First-principles data

Compound; Symmetry; Case; Theory; Theoretical bandgap [eV]; measured
Ca2ZnSb2; C2/m; +2% biaxial strain in the (010) plane; HSE06; 0.21; -
Ruddlesden–Popper Ti2Sr3O7; -; +1.5% (100) biaxial strain, out-of-plane dimension fixed; PBEsol; 1.86; unstrained Ti2Sr3O7 (layered perovskite, I4/mmm): band gap = 3.2 eV
KYHfTiO6; F-43m; at 2 GPa; HSE06; 3.83; -
Co5Zr; F-43m; -; OFR2; 0.00; -